[DFT-r2SCAN] hexagonal NaIF₂ in P6₃/mmc: energy of formation = -1.90 eV per atom
[DFT-r2SCAN] orthorhombic BiCu₂In in Pmmn: energy of formation = 0.06 eV per atom
[PET-OMat-S (machine-learned potential)] orthorhombic Ni₆SbAs in Cmmm: energy of formation = -0.11 eV per atom
[DFT (LDA)] triclinic ZnMg₅S₂Se₂Te₂ in P1: energy of formation = -1.07 eV per atom
[HSE06+D3(BJ)] rhombohedral Ca₂GeI₆ in R3̄m: energy of formation = -1.64 eV per atom
[MACE-MPA-0 (machine-learned potential)] monoclinic HgZnPd₁₀ in C2/m: energy of formation = -0.15 eV per atom
[DFT-r2SCAN] tetragonal In₃CdBa in I4mm: energy of formation = -0.49 eV per atom
[PET-OMAD-S (machine-learned potential)] SnGeP2 in I-42d: energy of formation = 0.13 eV per atom
[RPA@r2SCAN] tetragonal Pd₂TiCa in P4/mmm: energy of formation = -0.56 eV per atom
[DFT-PBEsol] tetragonal MgLiKTe₂ in I4̄m2: energy of formation = -1.01 eV per atom
[DFT-r2SCAN] orthorhombic HgPd₃O₆ in Cmmm: energy of formation = -0.55 eV per atom
[DFT-r2SCAN] InAlO2 in Pna21: energy of formation = -2.28 eV per atom
[PET-OMat-S+D3(BJ) (machine-learned potential)] tetragonal ZnCs₂SiTe₄ in I4̄2m: energy of formation = -0.60 eV per atom
[PET-OMat-S (machine-learned potential)] triclinic GaHg₂CuTe₃S in P1: energy of formation = -0.24 eV per atom
[rMS-RPBEl] trigonal Sn₂AuNi in P3̄m1 (remark: doubtful: it includes the strain energy of another functional's geometry): energy of formation = -0.29 eV per atom
[RPA@r2SCAN] tetragonal AlCaSr₂N₃ in P4/mmm: energy of formation = -0.76 eV per atom
[DFT-PBEsol] tetragonal Ag₂CuZr in I4̄m2: energy of formation = -0.04 eV per atom
[r2SCAN+rVV10] tetragonal RbKS in P4₂/mmc (remark: doubtful: it includes the strain energy of another functional's geometry): energy of formation = -1.26 eV per atom
[PET-OMat-S (machine-learned potential)] Lu4C2SbAs in P-6m2: energy of formation = -0.77 eV per atom
[PET-OMat-S (machine-learned potential)] tetragonal GaNi₂Mg in P4/mmm: energy of formation = -0.32 eV per atom
[RPA@r2SCAN] tetragonal VGaO₄ in I4̄ (remark: doubtful: it includes the strain energy of another functional's geometry): energy of formation = -2.14 eV per atom
[DFT-r2SCAN] tetragonal PdCo₂Si₂ in P4/mbm: energy of formation = -0.42 eV per atom
[DFT-HSE06] tetragonal BiTeO in I4/mmm: energy of formation = -0.59 eV per atom
[DFT-PBEsol] tetragonal Pd₂La₂PNO₂ in P4mm: energy of formation = -1.62 eV per atom